Calculated properties

gaseous SiMe2(NHMe), name: dimethyl(methylamido)silicon / binary-encounter-Bethe (BEB) theory on Hartree-Fock orbitals with an ωB97M-V threshold (remark: not checked against measurements) / total EI cross section (50 eV) 13.9 Å² / total EI cross section (70 eV) 14.6 Å² / total EI cross section (100 eV) 14.0 Å² / total EI cross section (200 eV) 10.9 Å² / total EI cross section (500 eV) 6.31 Å² / total EI cross section (1000 eV) 3.80 Å²
Zn-for-Al substitution at the (101̄0) 180° domain wall of wurtzite-structure AlN, IDB* boundary (zigzag), defect carrying charge -1, sheet density of one defect per 93 Å² / r²SCAN+rVV10 (remark: not checked against measurements; uncorrected for its images' field, which can attract the wall) / energy of attraction between the defect and the domain wall (negative if they repel) 0.049 eV / absolute value of the defect energy difference between the two domains 0.000 eV
graphite(0001), one impact of a neutral 30 eV Ar atom, incident along the normal, aimed at a point 0.1 Å from the highest C atom, on a line that passes 0.10 Å from C at the top and 1.36 Å from C at the top, slab at 0 K, depths below the host's highest atom, negative above it / r²SCAN molecular dynamics (remark: one trajectory, not a mean) / distance from the impinging particle to its closest neighbor after 67.8 fs of simulation time 2.18 Å / distance from the impinging particle to its closest neighbor after 83.1 fs of simulation time 2.64 Å / distance from the impinging particle to its closest neighbor after 95.7 fs of simulation time 3.26 Å / distance from the impinging particle to its closest neighbor after 108 fs of simulation time 3.82 Å
InGaZnO₄ in a low-density amorphous state at 5.53 g/cm³, O atom (bonded to 2 In and 2 Ga; 3.17 Å from the defect) at an O vacancy (charge 0; the missing O was bonded to 2 In and 1 Zn; nearest metals In at 1.6 Å, In at 1.9 Å, Zn at 3.4 Å, Zn at 3.4 Å and Zn at 3.5 Å) / r2SCAN (remark: such values missed their lab check; a learned potential made the glass; the sign means little, as η is near 1) / ¹⁷O quadrupole coupling constant (C_Q) 2.45 MHz / asymmetry parameter of the nuclear quadrupole interaction 0.93